(100) Co$_{2}$Pt$_{2}$Ni$_{5}$ surface [C2/m], 10.2 Å thin film; HSE06; theoretical band gap 0.0 eV
MgIrRhAl [F$\bar{4}$3m]; PBEsol+DMFT; theoretical band gap 0.0 eV
SrY4Se5 [C2/m]; HSEsol; theoretical band gap 0.0 eV
Ga$_{2}$Al$_{2}$Te$_{3}$Se$_{3}$ [P1]; HSE06; theoretical band gap 1.3 eV